* monoclinic O2Zr in P2_1/c, monoclinic, As_{Zr} center, q = -1: r2SCAN meta-GGA distance from As to O (the 5th nearest O) 2.62 Å, stretching force constant between As and O (the 5th nearest O) -1.1 eV/Å², distance from As to O (the 6th nearest O) 2.64 Å, stretching force constant between As and O (the 6th nearest O) -0.9 eV/Å², distance from As to O (the 7th nearest O) 2.72 Å, stretching force constant between As and O (the 7th nearest O) -0.8 eV/Å²
* MgO in Fm-3m, As on Mg's site, charge +1: HSE06 hybrid DFT distance from As to O (the 6 nearest O) 2.12 Å, stretching force constant between As and O (the 6 nearest O) 0.0 eV/Å²